At the r2SCAN meta-GGA level, α-Nb₂C in Pnma, no. 62 (structure optimized with r2SCAN, axes chosen so that a > c > b) shows a mean Fermi velocity v_F of 4.05 ×10⁵ m/s.
At the r2SCAN meta-GGA level, the (C_O–Hᵢ) defect complex in monoclinic HfO₂ (O site in a shell of 4 Hf, mean radius 2.20 Å, charge states 0 and -1 with net moments of 1 μB and 0 μB respectively, the 0 state being metastable) (remark: one charge is never the lowest (negative U); such values missed their lab check) shows a structural relaxation energy of the q = 0 state from the atomic positions of the q = -1 state of 0.96 eV, a Huang–Rhys factor S for relaxation in charge state 0 from the geometry of charge state -1 of 25, an effective phonon energy ħΩ in charge state 0, along the 0/-1 configuration coordinate of 31 meV, a structural relaxation energy of the q = -1 state from the atomic positions of the q = 0 state of 1.01 eV, a Huang–Rhys factor S for relaxation in charge state -1 from the geometry of charge state 0 of 25 and an effective phonon energy ħΩ in charge state -1, along the 0/-1 configuration coordinate of 34 meV.
According to r2SCAN meta-GGA, F on O's site in amorphous InGaZnO4 (charge -1, as a fluoride ion, with two electrons trapped near it, with F bonded to Ga at 2.00 Å, In at 2.15 Å) (remark: a learned potential made the glass; in a larger cell the conduction band may take its electrons) has a highest harmonic wavenumber of the defect with the host atoms frozen of 357 1/cm and a q_Bader of that F of -0.79 e.
According to r2SCAN+rVV10, P21/c ZrO₂ (epitaxial constraint: polar phase (101), biaxial strain +2%, orientation chosen by lowest energy for this phase) has an average Born effective charge of Zr of 5.33 e and an average Born effective charge of O of -2.67 e.
According to r2SCAN+rVV10, a surface Al atom (bonded to 5 O, and to O of the adsorbate; 2.0 Å below the adsorbate-free surface's top heavy atom) beside intact adsorbed BuOH on a-Al₂O₃ functionalized with OH at 7.2 groups/nm² (areal coverage of 0.90 per square nanometer) (remark: one small patch, and a learned potential made the glass; the surface is metastable, as it has a lower form) has a minimum Al–O bond length of 1.83 Å, a longest Al–O bond length of 2.08 Å and a r(Al_surf–O_ads) of 1.99 Å.
According to RPBE//rev-vdW-DF2, CH₃C(CH)N adsorbed on the W(110) surface (remark: the same calculation in rev-vdW-DF2 missed its lab check) has an energy of formation from CH₄(g), NH₃(g) and H₂(g) of 2.15 eV.
At the optB88-vdW//rev-vdW-DF2 level, the reaction Co(tmeda)(C2H4)Cl* → Co(tmeda)Cl* + C2H4* on Al/Co-terminated CoAl(110) (tmeda: tetramethylethylenediamine) (remark: the same calculation in rev-vdW-DF2 missed its lab check; a pose with a barely broken bond is lower) shows a forward barrier E_a,fwd, referenced to the adsorbed reactant of 0.58 eV.
At the ωB97M-V/SMD//B3LYP-D4 level, the HF-aided reaction of liquid water with SiH₂(SiH₃)-F (a cluster model of silicon after a halogen etch) that breaks the Si-F bond (extra explicit waters: 3, etchant: 1 M, mechanism: associative) (remark: this method missed its lab check; no saddle was found, so a constrained structure stands in for it) shows an electronic energy of TS1 (Si–O bond formation) relative to the isolated reactants of -12.6 kJ mol⁻¹.
According to DFT (PBEsol), polar o-Hf₀.₅Zr₀.₅O₂ co-doped with cation-site Ta (6.25%) and anion-site N (3.12%) (σ = 0, Hf₁₅Zr₁₅Ta₂O₆₂N₂ SQS (one configuration), monodomain, direction 1 = longest axis, direction 3 = +P defined from the fluorite structure) (remark: not checked against measurements) has a piezoelectric tensor element e33 of -1.33 C/m2, a piezoelectric tensor element e31 of -1.67 C/m2, a piezoelectric tensor element e32 of -1.59 C/m2, a piezoelectric tensor element e15 of -0.31 C/m2 and a piezoelectric tensor element e24 of 0.75 C/m2.
According to PBE0-D3(BJ), the gas-phase reaction Si(CH3)3(N(C(CH3)(NCH(CH3)2))(CH(CH3)2)) → Si(CH3)3(N(C(CH3)(N))(CH(CH3)2)) + CH3CHCH3 (remark: not checked against measurements) has an enthalpy change for the reaction at 298 K of 302.6 kJ mol⁻¹ and a molar reaction entropy at 298 K, 1 bar of 214 J/(mol K).
At the HSE06 hybrid DFT level, a V_Si center in zinc blende Si₀.₅Ge₀.₅ (an ordered alloy, charge -2, spin 1, about C3v symmetry, nucleus: Si with 4 Ge at 2.40 to 2.41 Å, 6.22 Å from the atom with the most spin, mean of 6 alike) (remark: the ground state is unsure) shows a Voronoi atomic spin population ρ of 0.016 electrons, an atomic s spin population ρ_s (PAW sphere) of 0.001 electrons and a p-orbital spin population in the atom's PAW sphere of 0.006 electrons.
According to optB88-vdW//r2SCAN+rVV10, the reaction [C2H6N]* + MoO2Cl2 → Cl* + [C2H6N]MoO2Cl at a full inhibitor layer of (dimethylamino)trimethylsilane (bound by SiMe3(NMe2) → SiC3H9* + C2H6N*; 0.7 per nm²) on SiO₂ (amorphous, dried, strained exposed Si, 1.4 free OH/nm²) (1.45 nm² supercell) (remark: not checked against measurements; one patch of a glass that a learned potential made; the slab has a lower form) has a transition-state energy relative to the separated reactants of 1.07 eV, a ΔE‡ (from the adsorbed state) of 2.07 eV, an E(adsorbed products) − E(separated reactants) of -0.84 eV and a ΔE_rxn (separated reactants → separated products) of 0.10 eV.
At the r2SCAN-D4//ωB97X-D3(BJ) level, the gas-phase dissociative electron attachment e⁻ + SnH2Me2 → SnHMe2 + H⁻ (remark: not checked against measurements) shows a thermochemical threshold at 0 K of 2.44 eV.
According to LAK, C15 Laves phase BaPd₂ in Fd3̄m, no. 227 (crystal structure from r2SCAN) has a ρ₀λ product (constant mean free path approximation) of 58.8 ×10⁻¹⁶ Ω m².
According to r2SCAN meta-GGA, an O atom (bonded to 3 In and 1 Ga; 3.01 Å from the defect) at an O vacancy holding two H (charge 0; as two H on metals; the missing O was bonded to 1 In and 2 Ga; nearest metals Ga at 1.9 Å, Ga at 2.0 Å, In at 2.2 Å, In at 3.5 Å and Ga at 3.7 Å) in a-InGaO (In:Ga = 1:1) (remark: such values missed their lab check; a learned potential made the glass; the sign means little, as η is near 1) has a NQCC C_Q for ¹⁷O of -1.83 MHz and a quadrupole asymmetry parameter η of 0.90.
According to PBEsol with a finer k-mesh on r2SCAN+rVV10 geometries, ferroelectric orthorhombic (Pca2_1) Hf₀.₅Zr₀.₅O₂(001) sandwiched between short-circuited Si-terminated CoSi₂(001) electrodes (single-domain ordered alloy with 16 cation layers, abrupt contacts to fluorite-type CoSi₂ strained to the film's lattice, zero of polarization at cubic fluorite) (remark: the same calculation in HSE06 missed its lab check; the electrode is strained by up to 5.1%) has an electron injection barrier at the electrode from which the polarization points away of 1.28 eV, a φ_Bn at the interface where P points from the film into the electrode of 1.27 eV, a hole Schottky barrier height with polarization pointing away from the interface of 2.74 eV and a Φ_p (P pointing toward the interface) of 2.75 eV.
At the rev-vdW-DF2 level, Mo(cyclo[CCHCHCHCH]) adsorbed on Mo/N-terminated β-Mo2N(001) shows a total net Bader charge summed over the adsorbate atoms of -0.27 e, a ΔWF on adsorption, 1.08 nm² per adsorbate of -0.15 eV and a highest harmonic vibrational frequency of the adsorbate of 3141 1/cm.
At the r2SCAN + SOC + Boltzmann transport with a constant mean free path level, Lu₅Ir₃ in P6₃/mcm, no. 193 (crystal structure from r2SCAN) (remark: not checked against measurements) shows a transverse ordinary magnetoresistance Δρ/ρ_0 (three-axis mean, B × mean free path = 100 T·nm) of 2.6 %, a transverse ordinary magnetoresistance Δρ/ρ_0 (three-axis mean, B × mean free path = 1000 T·nm) of 68 %, an orbital Δρ_∥/ρ_0 averaged over three axes at Bℓ = 100 T·nm of 0.96 % and an orbital Δρ_∥/ρ_0 averaged over three axes at Bℓ = 1000 T·nm of 18 %.
At the r2SCAN+rVV10//rev-vdW-DF2 level, SiHCl₂* → SiHCl* + Cl* on Rh(211) (remark: the same calculation in rev-vdW-DF2 missed its lab check; the slab's lower magnetic state isn't used) shows a forward barrier E_a,fwd, referenced to the adsorbed reactant of 0.01 eV.
According to HSE06 (partly with r2SCAN force constants) + T-matrix and Boltzmann transport, an Ag_Ga center in GaN (net charge -2 per defect, number density 1 x 10^20/cm^3, scattering by free charge carriers excluded) (remark: the same calculation in r2SCAN missed its lab check on dopants that give free carriers; the defect's scattering is probably a little low) has a ⟨τ_ph-def⁻¹⟩ at 1 THz of 0.15 ns⁻¹, a ⟨τ_ph-def⁻¹⟩ at 1.5 THz of 1.3 ns⁻¹, a ⟨τ_ph-def⁻¹⟩ at 2 THz of 31 ns⁻¹, a ⟨τ_ph-def⁻¹⟩ at 3 THz of 59 ns⁻¹, a ⟨τ_ph-def⁻¹⟩ at 4 THz of 55 ns⁻¹ and a ⟨τ_ph-def⁻¹⟩ at 6 THz of 77 ns⁻¹.
According to ωB97X-D3(BJ), gaseous AuF2⁺ (triplet, cation of: gold difluoride) has a harmonic vibrational frequency of mode 1 of 4 (ascending order) of 100 1/cm, a harmonic vibrational frequency of mode 2 of 4 (ascending order) of 132 1/cm, a harmonic vibrational frequency of mode 3 of 4 (ascending order) of 671 1/cm and a harmonic vibrational frequency of mode 4 of 4 (ascending order) of 683 1/cm.
At the PBEsol on HSE06 geometries level, a Nbᵢ center in Si (charge +2, spin 3/2, about Td symmetry, nucleus: Si with 4 Si at 2.35 to 2.36 Å, 6.1 Å from the atom with the most spin, mean of 24 alike) (remark: sensitive to the k-mesh; the isotropic part lacks core polarization) shows a ²⁹Si isotropic hf coupling (A_xx + A_yy + A_zz)/3 of -1.29 MHz and a ²⁹Si dipolar hyperfine coupling T (A∥ = a_iso + 2T) of -0.37 MHz.
According to HSE06 + Boltzmann transport with a constant relaxation time, AlB2-type NbB2 in P6/mmm (r2SCAN structure) (remark: the same calculation in r2SCAN missed its lab check on Hall coefficients for a constant mean free path) has a normal Hall coefficient at 295 K (low field along a, negative for n-type conduction) of -1.27 ×10⁻¹⁰ m³/C, a low-field ordinary Hall coefficient R_H at 295 K for B ∥ c of -0.743 ×10⁻¹⁰ m³/C and a direction-averaged initial slope dρ_H/dB of the ordinary Hall resistivity at 295 K (negative if electron-like) of -1.10 ×10⁻¹⁰ m³/C.
At the PBE0-D3(BJ) level, gaseous B(CH2Ph)Cl2 shows a B-C bond distance, center to ligand of 1.563 Å, a B-Cl bond distance, center to ligand of 1.749 Å, an IAO partial charge of the central B atom of 0.24 e and a Bader charge of the central B atom of 2.02 e.
At the optB88-vdW//r2SCAN+rVV10 level, MoO2Cl2 adsorbed on a full inhibitor layer of phenol (bound by phenol → C6H5O* + ½ H2; 2.6 per nm²), less one molecule per cell, on clean Mo(110) surface (1.54 nm² supercell) (remark: not checked against measurements) shows a molecular adsorption energy (negative if bound) of -4.66 eV.
According to RPBE//r2SCAN+rVV10, the removal of one surface atom as Ru(g) on initially bare Ru(0001), after adsorbing 11.9 N per nm² (0.76 nm² cell) (remark: not checked against measurements; a rebuilt layer, which a real surface needn't reach; an upper bound) has a lowest-energy removal cost among the sites examined, any ligands taken off the surface of 7.19 eV.
At the HSE06 on r2SCAN geometries level, an O atom (neighbours Ga at 1.86 Å (which has 4 O), Zn at 1.95 Å (4 O), Zn at 2.06 Å (4 O), Zn at 2.25 Å (5 O); 2.39 Å from the defect) at interstitial H (charge 0; as H on metal; nearest metals Zn at 1.8 Å, Ga at 2.8 Å, Zn at 2.9 Å, Zn at 3.0 Å and Zn at 3.2 Å) in a-InGaZnO (In:Ga:Zn = 1:3:6) (remark: a learned potential made the glass; the structure isn't a minimum in HSE06; this form is never the stable one in HSE06) shows a s contribution to the local spin moment in the PAW sphere of 0.002 electrons and a p-orbital spin population in the atom's PAW sphere of 0.048 electrons.
At the transition-state theory on PBE0-D3(BJ) with Lindemann falloff level, the gas-phase reaction Al(C2H5)3 → AlH(C2H5)2 + C2H4 (remark: the same calculation in ωB97M-V missed its lab check on main-group rates; the saddle lies below the separated products) shows a log10(k_uni/s⁻¹) at 300 °C, 100 Pa N₂ buffer gas of 1.6.
According to HSE06 hybrid DFT, a Na_In center in bixbyite In₂O₃ (charge -1, spin 1/2, on the In site with 6 O at a mean 2.18 Å, about C1 symmetry, nucleus: In with 6 O at 2.15 to 2.22 Å, 4.54 Å from the atom with the most spin) (remark: this charge is never the stable one; the isotropic part lacks core polarization) has a smallest-magnitude principal component of the indium-115 hyperfine interaction of -27.6 MHz, a principal ¹¹⁵In hyperfine coupling constant of intermediate magnitude of -31.0 MHz and a largest-magnitude principal value of the ¹¹⁵In hyperfine tensor of -31.2 MHz.
At the RPBE level, a single Cl adatom on Ti(0001) (remark: not checked against measurements) shows an adatom binding energy relative to the free atom (negative = bound) of -4.620 eV.
According to a collision-limit estimate on r2SCAN-D4//PBE0-D3(BJ) with Lindemann falloff, the gas-phase reaction Al(N(CH3)2)2I → Al(N(CH3)2)(CH3N)I + CH3 (remark: not checked against measurements) has a lg(k_upper / s⁻¹) at 300 °C, 100 Pa of N₂ of -9.6.
According to r2SCAN+rVV10, wurtzite AlN containing 16.7 at.% antimony relative to total cations (zero external stress, random alloy modelled by one Al₄₀Sb₈N₄₈ SQS, no domain walls) (remark: not checked against measurements) has a stiffness matrix element C11 of 315 GPa, a stiffness matrix element C12 of 113 GPa, a stiffness matrix element C13 of 97 GPa, a stiffness matrix element C33 of 330 GPa and a stiffness matrix element C44 of 92 GPa.